Calculated properties

## Σ9 (221)[1-10] symmetric tilt grain boundary in fluorite CoSi2
GGA-PBEsol results
remark: not checked against measurements; may include another fault beside the boundary; a lower structure may exist
work of separation into two free surfaces: 2.88 J/m²